First-principles data

When Lu3GaSe2 (Immm) is calculated with r2SCAN meta-GGA, the (ρλ)_max (worst transport axis) is 52.4 ×10⁻¹⁶ Ω m². We ran r2SCAN meta-GGA on ZnGa2Al (P4/mmm, no. 123) and found that its (ρλ)_max (worst transport axis) is 6.85 ×10⁻¹⁶ Ω m². When SrZn2InAl (I4mm, no. 107) is calculated with r2SCAN meta-GGA, the (ρλ)_max (worst transport axis) is 13.7 ×10⁻¹⁶ Ω m². We ran r2SCAN meta-GGA on Mn4Ni8Ga3Ge (R-3m) and found that its (ρλ)_max (worst transport axis) is 10.4 ×10⁻¹⁶ Ω m² and its transport spin polarization is 69 %. We ran r2SCAN meta-GGA on Ca2IrSi2 (P4/mbm, no. 127) and found that its (ρλ)_max (worst transport axis) is 49.8 ×10⁻¹⁶ Ω m². We ran r2SCAN meta-GGA on Sr2Ir12Si7 (P-3, no. 147) and found that its (ρλ)_max (worst transport axis) is 47.3 ×10⁻¹⁶ Ω m². We ran r2SCAN meta-GGA on Sr8Ga2Sn (C2/m, no. 12) and found that its (ρλ)_max (worst transport axis) is 88.1 ×10⁻¹⁶ Ω m² and its transport spin polarization is 85 %. When Ca5Ag2Au (I4/mcm, no. 140) is calculated with r2SCAN meta-GGA, the (ρλ)_max (worst transport axis) is 25.6 ×10⁻¹⁶ Ω m². When Sr3CuSn3 (C2/m, no. 12) is calculated with r2SCAN meta-GGA, the (ρλ)_max (worst transport axis) is 73.5 ×10⁻¹⁶ Ω m². We ran r2SCAN meta-GGA on Pd3InSn2 (Cmcm, no. 63) and found that its (ρλ)_max (worst transport axis) is 14.4 ×10⁻¹⁶ Ω m². When SrAu2ZnAl (I-4m2, no. 119) is calculated with r2SCAN meta-GGA, the (ρλ)_max (worst transport axis) is 27.0 ×10⁻¹⁶ Ω m². When YRhCu (Cmcm, no. 63) is calculated with r2SCAN meta-GGA, the (ρλ)_max (worst transport axis) is 18.2 ×10⁻¹⁶ Ω m². When LaPt2Ga (P6_3/mmc, no. 194) is calculated with r2SCAN meta-GGA, the (ρλ)_max (worst transport axis) is 18.7 ×10⁻¹⁶ Ω m². When La2PdZn2 (C2/m) is calculated with r2SCAN meta-GGA, the (ρλ)_max (worst transport axis) is 27.5 ×10⁻¹⁶ Ω m². We ran r2SCAN meta-GGA on Sc2Pd4ZnSn (R-3m, no. 166) and found that its (ρλ)_max (worst transport axis) is 23.8 ×10⁻¹⁶ Ω m². We ran r2SCAN meta-GGA on Sr2AgZn4Si3 (P-4m2) and found that its (ρλ)_max (worst transport axis) is 45.7 ×10⁻¹⁶ Ω m².